Calculated properties

Q: What does DFT (r2SCAN) give for BaLiNa3 [I4mm, no. 107]?
A: The ρ_calc is 1.70 g cm⁻³, the decomposition energy (negative if stable) is 50 meV atom⁻¹, the cohesive energy is 1.33 eV per atom and the DOS at E_F is 0.70 per eV per atom.

Q: What does r2SCAN+U give for Fe2Rb3F7 [I4/mmm, no. 139]?
A: The ρ_calc is 4.28 g cm⁻³.

Task: estimate the DFT (r2SCAN) result for Zn14Au3Na2 [R-3m, no. 166].
Answer: ρ_calc 8.28 g cm⁻³, decomposition energy (negative if stable) 23 meV atom⁻¹, cohesive energy 1.87 eV per atom and DOS at E_F 0.26 per eV per atom

Task: estimate the DFT (PBE) result for SnNa2O3 [C2/m, no. 12].
Answer: ρ_calc 4.67 g cm⁻³, decomposition energy (negative if stable) -79 meV atom⁻¹ and cohesive energy 4.16 eV per atom

Task: estimate the DFT (r2SCAN) result for Zn2Ni6CN [P4/mmm, no. 123].
Answer: ρ_calc 8.15 g cm⁻³, cohesive energy 4.44 eV per atom and DOS at E_F 0.55 per eV per atom

Q: What does DFT (r2SCAN) give for Co5Nb3Hf2 [R-3m, no. 166]?
A: The ρ_calc is 10.22 g cm⁻³, the decomposition energy (negative if stable) is 21 meV atom⁻¹, the cohesive energy is 5.79 eV per atom and the DOS at E_F is 0.52 per eV per atom.

Q: What does DFT (r2SCAN) give for Na3PtH5 [Imm2]?
A: The ρ_calc is 3.54 g cm⁻³, the decomposition energy (negative if stable) is 64 meV atom⁻¹ and the cohesive energy is 2.64 eV per atom.

Task: estimate the r2SCAN+rVV10 result for GaNaSeS [Cc, no. 9].
Answer: ρ_calc 3.58 g cm⁻³, decomposition energy (negative if stable) 5 meV atom⁻¹ and cohesive energy 3.55 eV per atom

Q: What does DFT (LDA) give for Ti4C3N [Pm-3m]?
A: The ρ_calc is 5.27 g cm⁻³ and the DOS at E_F is 0.24 per eV per atom.

Q: What does DFT (r2SCAN) give for BeCoFeV [F-43m, no. 216]?
A: The ρ_calc is 7.23 g cm⁻³ and the cohesive energy is 4.65 eV per atom.

Task: estimate the DFT (r2SCAN) result for gadolinium gallium garnet (Ga5Gd3O12).
Answer: ρ_calc 7.10 g cm⁻³, decomposition energy (negative if stable) -44 meV atom⁻¹ and cohesive energy 5.79 eV per atom
Measurements on it find a density of 7.02 g/cm³ (garnet, average specific gravity).

Q: What does r2SCAN+rVV10 give for CsInI3 [Pnma]?
A: The ρ_calc is 4.75 g cm⁻³, the decomposition energy (negative if stable) is 19 meV atom⁻¹, the cohesive energy is 2.64 eV per atom and the DOS at E_F is 0.23 per eV per atom.